PBEsol run on LiCl, slab cut parallel to the (110) plane, thickness ≈ 12 Å, Cu substituted for the outermost Li finished: ionisation energy = 6.49 eV
HSE06 run on BiNbO4(010) surface in C2/c, #15, 11.2-Å-thick slab finished: ionisation energy = 8.17 eV
HSE06 run on Mg2RhBiO6 in R3, #146, point defect Co_Rh, 1/4 substitution (remark: doubtful) finished: calculated widest gap in the density of states around E_F = 1.215 eV
PBEsol run on Fe2CoNi in Pmmm, #47 (remark: without LO-TO splitting) finished: highest optical phonon frequency at Γ = 313 cm-1